Simulation summary

barium titanium selenide (space group Cc, no. 9) / r2SCAN+rVV10 / volume per atom 26.1 Å³ per atom
Ca-Rh-In compound Ca2Rh2In3 (space group C2/m, no. 12) / r2SCAN meta-GGA / formation enthalpy -0.62 eV per atom